[HSE06-D3(BJ)//r2SCAN+rVV10 with a ωB97M-V cluster correction] α-cristobalite SiO2(101) with 2.4 OSiMe3 and 2.4 OH per nm², reaction O-H* + AlMe3 → O-AlMe2* + CH4 (first ligand exchange), A_cell = 1.63 nm² (remark: not checked against measurements): initial-state adsorption energy ΔE_ads (negative if energetically favourable) = -0.97 eV, reaction energy with reactants and products at infinite separation = -2.21 eV, reaction energy ΔEr before product desorption, referenced to the separated reactants = -2.02 eV
[DD-r2SCAN] hexagonal GaN, iridium on the gallium site, charge-state-specific ground-state geometry (remark: not checked against measurements): P_min (q = 0), lowest principal value of the elastic dipole tensor Pij (P > 0 for expansion) = 1.8 eV, second-largest principal component of the elastic dipole tensor for charge state 0 (positive if the defect expands the lattice) = 7.2 eV, P1 in the 0 charge state (elastic dipole principal values ordered P1 ≥ P2 ≥ P3, positive for dilatation of the crystal) = 10.2 eV